Q: What does MACE-MPA-0 (machine-learned potential) give for WNiSb<sub>2</sub> in P6<sub>3</sub>/mmc?
A: The average volume per atom is 19.2 Å³ per atom.

Q: What does hybrid DFT (HSE06) give for Al<sub>6</sub>Ag<sub>2</sub>NiMo in Amm2 (under an applied pressure of 3 GPa)?
A: The average volume per atom is 14.7 Å³ per atom.

Task: estimate the DFT (PBEsol) result for ordered Hg<sub>0.2</sub>Mg<sub>0.8</sub>Te in R3m.
Answer: average volume per atom 33.6 Å³ per atom

Task: estimate the PET-OMat-S (machine-learned potential) result for Ir<sub>2</sub>VTa<sub>3</sub> in Fmm2.
Answer: average volume per atom 17.0 Å³ per atom